First-principles data

crystal & space group & system & functional & remark & magnetic moment per atom [μB/atom] \\
\hline
LaFeMnSi2 & I-4m2 & - & hybrid DFT (HSE06) & - & 1.38 \\
Fe3Se & Cmcm & - & optPBE-vdW & doubtful: it relaxed to a cell whose proportions differ from the given one's by over 8% & 1.89 \\
NbVIr2O8 & Immm & - & DFT (LDA) & - & 0.00 \\
Sc3Rh3Fe2CoCd3 & Imm2 & - & DFT (LDA) & - & 0.33 \\
NaLiNi2O4 & P-1 & - & hybrid DFT (HSE06) & - & 0.25 \\
AgCuAsO4 & I-4 & +4.5% [100]/[001] shear strain & HISS & - & 0.14 \\
RhAu & I41/amd & constrained to the RhPt lattice & HISS & - & 0.65 \\
Fr2RhF5 & P4/mmm & biaxial ε∥ = -2%, (001) plane & DFT (r2SCAN) & - & 0.00 \\